| Formula | Space group | System | Theory | Result |
|---|---|---|---|---|
| hexagonal SnSe (tin(II) selenide) | P6$_{3}$/mmc | - | HSE12s | density of states within about 0.2 eV of the Fermi energy 0.130 states/eV per atom |
| Pt2Pd3Si4 | P3m1 | at 5 GPa | LDA | density of states within about 0.2 eV of the Fermi energy 0.372 states/eV per atom |
| Ta6V2Au | Immm | - | PBEsol | density of states within about 0.2 eV of the Fermi energy 0.881 states/eV per atom; Voigt–Reuss–Hill shear modulus 68.27 GPa; Young's modulus E in the Hill approximation 184.7 GPa; isotropic Poisson ratio (VRH) 0.353; polycrystalline longitudinal sound velocity 4.418 km/s; transverse acoustic velocity v$_{T}$ in polycrystalline form 2.107 km/s |
| orthorhombic CoPtNi$_{2}$Si$_{5}$ | Imm2 | ε$_{biax}$ = +4.5% in the (001) plane, all other strains zero | r2SCAN | density of states within about 0.2 eV of the Fermi energy 0.415 states/eV per atom; strain energy per atom 58.11 meV per atom; average in-plane stress (σ$_{xx}$ + σ$_{yy}$)/2 (tensile > 0) 13.98 GPa |
| trigonal PdCu$_{2}$Te$_{6}$ | P$\bar{3}$1m | - | HSE06 | density of states within about 0.2 eV of the Fermi energy 0.387 states/eV per atom |
| cubic Sr$_{2}$ScAuS$_{6}$ | Fm$\bar{3}$m | - | HSE06 | density of states within about 0.2 eV of the Fermi energy 0.242 states/eV per atom |
| hexagonal CuZnAs | P6$_{3}$mc | biaxial ε$_{∥}$ = -3%, (11$\bar{2}$0) plane | LDA | density of states within about 0.2 eV of the Fermi energy 0.060 states/eV per atom |
| hexagonal In$_{2}$Se (diindium selenide) | P6$_{3}$/mmc | - | PBEsol | density of states within about 0.2 eV of the Fermi energy 0.335 states/eV per atom; structural energy difference relative to the Pnnm form -41.70 meV per atom |
| AlSe2 | P-3m1 | - | OFR2 | density of states within about 0.2 eV of the Fermi energy 0.675 states/eV per atom; mean Fermi velocity ⟨v$_{F}$⟩ 5.112 10⁵ m/s |
| tetragonal MoNi$_{4}$ | I4/m | biaxial ε$_{∥}$ = -2%, (110) plane | LDA | density of states within about 0.2 eV of the Fermi energy 0.973 states/eV per atom |
| monoclinic IrSnTe$_{4}$ | P2/m | - | rVV10 | density of states within about 0.2 eV of the Fermi energy 0.410 states/eV per atom |
| W3BC3 | Imm2 | on the lattice of V3BC3 | PBEsol | density of states within about 0.2 eV of the Fermi energy 0.412 states/eV per atom |